{"formula": "trigonal BaCa₂Sn₃Te₃O₁₈", "sg": "P312", "xc": "r2SCAN", "volume [Å³ per atom]": 14}